Computed values

ωB97M-V/C-PCM//B3LYP-D4 predicts that Ge–Si bond cleavage in GeH(SiH3)F-SiH3 (a cluster model of SiGe) by OH⁻ in aqueous solution (3 further explicit waters, etchant at 1 mol/L, associative path) (remark: this method missed its lab check) has a ΔG(isolated reactants → transition state 2) for cleavage of the Ge–Si bond at 25 °C of 91.0 kJ/mol.
ωB97M-V/SMD//B3LYP-D4 gives the wet-etch step in which HF and H3O⁺ in water jointly break the Si-N bond of the SiCN cluster model SiF3-N(CH3)SiH3 (3 further explicit waters, etchant at 1 mol/L, its parts already together, associative path) (remark: this method missed its lab check; in ωB97M-V/SMD it lies below a neighboring minimum, so is no barrier from that side) a ΔG‡(TS2, H transfer) measured from the separated reactants at 25 °C of 23.6 kJ/mol.
ωB97M-V/C-PCM//B3LYP-D4 gives the aqueous cleavage of the Ge-O bond of Ge(GeH3)3-OGeH3 (a cluster model of germanium's native oxide) by H3PO4 (3 further explicit waters, etchant at 1 mol/L, associative path) (remark: this method missed its lab check; no saddle was found, so a constrained structure stands in for it) a ΔG(isolated reactants → transition state 2) for cleavage of the Ge–O bond at 25 °C of 39.6 kJ/mol.
ωB97M-V/C-PCM//B3LYP-D4 gives the aqueous cleavage of the Ti-N bond of Ti(OOH)(OH)2-NHTi(OH)3 (a cluster model of titanium nitride in peroxide) by HCl (3 further explicit waters, etchant at 1 mol/L, its parts already together, a path on which the metal first binds the new group) (remark: this method missed its lab check; no saddle was found, so a constrained structure stands in for it; includes the metal's uptake of water; the metal may hold too few waters; forms with a further bridge, which can be much lower, were left out) a ΔG(isolated reactants → transition state 2) for cleavage of the Ti–N bond at 25 °C of -9.7 kJ/mol.
PBE0-D3(BJ)/SMD//B3LYP-D4 predicts that the aqueous cleavage of the Si-O bond of Si(OSiH3)2(OH)-OH (a cluster model of SiO2) by HO2⁻ (keeping its O-O bond) (3 further explicit waters, etchant at 1 mol/L, associative path) (remark: this method missed its lab check; in ωB97M-V/SMD it lies below a neighboring minimum, so is no barrier from that side) has a ΔG‡(TS2, H transfer) measured from the separated reactants at 25 °C of 41.7 kJ/mol.
r2SCAN-D4/SMD//B3LYP-D4 predicts that the aqueous cleavage of the Si-N bond of Si(NH2)2F-NHSiH3 (a cluster model of silicon nitride) by HF2⁻ (6 further explicit waters, etchant at 1 mol/L, associative path) (remark: this method missed its lab check) has a free energy of the second transition state (formation of the Si–O bond) relative to the isolated reactants at 25 °C of 15.3 kJ/mol, a ΔG of the second intermediate vs. separated reactants (adduct, 25 °C) of 7.1 kJ/mol and a ΔG‡ of TS3 (step with 2 H transfers) with respect to the separated reactants at 25 °C of 3.9 kJ/mol.
PBE0-D3(BJ)/SMD//B3LYP-D4 predicts that the aqueous-phase reaction of Ge(OH)3-OH with water that breaks the Ge–O bond (3 further explicit waters, in pure water, associative path) (remark: this method missed its lab check; in ωB97M-V/SMD it lies below a neighboring minimum, so is no barrier from that side) has a G_rel of the 2nd TS (2 H transfers, T = 25 °C, zero at isolated reactants) of 53.8 kJ/mol, a ΔG‡ of TS3 (step with 2 H transfers) with respect to the separated reactants at 25 °C of 54.8 kJ/mol and a ΔG(TS4) vs. separated reactants (Ge–O cleavage, 25 °C) of 35.1 kJ/mol.
ωB97M-V/SMD//B3LYP-D4 gives the aqueous cleavage of the Si-Ge bond of SiH-Ge at a corner of a ten-atom cage cut from silicon and capped with H, as on a (111) face, with Si elsewhere (a cluster model of SiGe) by water (3 further explicit waters, in pure water, associative path) (remark: this method missed its lab check; no saddle was found, so a constrained structure stands in for it) a ΔG(isolated reactants → transition state 2) for cleavage of the Si–Ge bond at 25 °C of 115.8 kJ/mol.
PBE0-D3(BJ)/SMD//B3LYP-D4 predicts that the aqueous oxidation of the Si-Si bond of Si(OH)3-SiH2CH3 (a cluster model of carbon-doped silicon) by peracetic acid (3 further explicit waters, etchant at 1 mol/L, multistep oxidation) (remark: this method missed its lab check; in ωB97M-V/SMD it lies below a neighboring minimum, so is no barrier from that side) has a ΔG‡(TS2, H transfer) measured from the separated reactants at 25 °C of 52.6 kJ/mol.
ωB97M-V/SMD//B3LYP-D4 gives the aqueous cleavage of the Ge-Ge bond of GeH3-GeH3 (a cluster model of germanium) by OH⁻ with N(CH3)4⁺ (3 further explicit waters, etchant at 1 mol/L, its parts already together, direct path with no adduct) (remark: this method missed its lab check; a structure keeps a stray imaginary mode) a ΔG‡(TS2, H transfer) measured from the separated reactants at 25 °C of 99.8 kJ/mol.
ωB97M-V/SMD//B3LYP-D4 predicts that aqueous F⁻-induced Si–Si bond cleavage in SiH3–SiH3, a cluster model for silicon (2 further explicit waters, etchant at 1 mol/L, associative path) (remark: this method missed its lab check; no saddle was found, so a constrained structure stands in for it; in ωB97M-V/SMD it lies below a neighboring minimum, so is no barrier from that side) has a ΔG_TS2 (Si-Si breaking, T = 25 °C, relative to the free reactants) of 63.9 kJ/mol.
ωB97M-V/SMD//B3LYP-D4 predicts that F⁻ attack on the germanium model cluster GeH2(GeH3)-GeH3 with Ge–Ge bond rupture in aqueous solution (6 further explicit waters, etchant at 1 mol/L, direct path with no adduct) (remark: this method missed its lab check; no saddle was found, so a constrained structure stands in for it) has a free energy of the second transition state (formation of the Ge–O bond) relative to the isolated reactants at 25 °C of 131.0 kJ/mol.
r2SCAN-D4/SMD//B3LYP-D4 predicts that Sc–O bond cleavage in Sc(OH)2(H2O)-OSc(OH)2(H2O) (a cluster model of Sc2O3) by H3PO4 in aqueous solution (3 further explicit waters, etchant at 1 mol/L, a path on which the metal first binds the new group) (remark: this method missed its lab check; includes the metal's uptake of water; the metal may hold too few waters; forms with a further bridge, which can be much lower, were left out) has a ΔG(separated reactants → TS2) for Sc–O bond cleavage with transfer of hydrogen at 25 °C of -119.7 kJ/mol.
ωB97M-V/SMD//B3LYP-D4 predicts that the wet-etch step in which H3PO4 and H3O⁺ in water jointly break the Si-O bond of the SiO2 cluster model Si(OSiH3)F2-OSiH3 (3 further explicit waters, etchant at 1 mol/L, its parts already together, associative path) (remark: this method missed its lab check; in ωB97M-V/SMD it lies below a neighboring minimum, so is no barrier from that side) has a ΔG‡(TS2, H transfer) measured from the separated reactants at 25 °C of 55.5 kJ/mol.